First-principles data

crystal	symmetry	system	method	remark	defect formation energy [eV]
HgZn2Te3	Pm, #6	neutral native Te interstitial, 24 atoms per supercell, pure elements as reference	optB86b-vdW	doubtful: it includes the strain energy of another functional's geometry	2.06